r²SCAN+rVV10 predicts that NO/h-BN (single molecule, free-standing monolayer, vacancy of one N and its three neighbours, 6 rim atoms replaced by O) (in its physisorption well on the way out) has a N-O bond length in the molecule of 1.158 Å, a largest sheet-atom displacement of 0.04 angstrom and a M_tot (spin) of 1 μ_B.